Calculated properties

When a vacancy–yttrium defect pair (Vac_Al–Y_Al) in wurtzite AlN (P6₃mc) (charge -1, spin 1, about Cs symmetry, nucleus: Al with 4 N at 1.86 to 1.89 Å, 1.86 Å from the atom with the most spin, mean of 2 alike) is calculated with PBEsol on HSE06 geometries, the ²⁷Al quadrupolar coupling constant is 3.35 MHz and the N↑ − N↓ in the atom's Voronoi cell is -0.001 electrons.